Calculated properties

1. scandium monoselenide (space group P6_3/mmc, hexagonal), in the unit cell of ScTe: PET-OMAD-S (machine-learned potential) C44 27.95 GPa, isotropic Poisson ratio (VRH) 0.196, longitudinal wave speed c_L in a polycrystal 3.774 km/s, transverse elastic wave velocity in the polycrystal 2.320 km/s, elastic-constant Debye temperature T_D 262.3 K
2. Ta (space group Im-3m): PBEsol electron MFP at room temperature 3.698 nm
3. rutile ruthenium dioxide, under an applied pressure of 6 GPa: PBEsol relative change in volume ΔV/V_0 -2.037 %
4. SrAlSiH (space group P3m1, trigonal): PBE V/N 19.2 Å³/atom
5. zinc-blende AlP (space group F-43m): HSE06 computed smallest valence-to-conduction band gap at the same k-point 4.209 eV [experiment: smallest direct gap 3.6 eV (298 K)]
6. zinc-blende beryllium telluride: PBE+D3 hole effective mass (harmonic mean over directions) 0.268 m_0
7. Li2PtAl (space group F-43m, cubic): PBEsol (remark: without LO-TO splitting) highest phonon wavenumber at q = 0 (without LO–TO splitting) 447 1/cm
8. ordered Mg0.75Zn0.25O (space group Pm-3m, cubic), ε_biax = -3% in the (001) plane, all other strains zero: rigid-ion Morse (force field) E_strain 24.74 meV/atom, average in-plane stress (tensile positive) -15.47 GPa
9. ordered W0.5Mo0.5Ge2 (space group P4/mmm, tetragonal): PET-OMat-S (machine-learned potential) heat of formation -0.03 eV per atom
10. LiAlGe (space group F-43m, cubic): SCAN heat of formation -0.33 eV per atom
11. HfZr2CN2 (space group I4mm): MACE-MPA-0 (machine-learned potential) heat of formation -1.55 eV per atom
12. diyttrium carbide (space group R-3m, rhombohedral), +1.5% strain applied along the [0001] axis: r2SCAN (remark: without LO-TO splitting) highest phonon wavenumber at q = 0 (without LO–TO splitting) 400 1/cm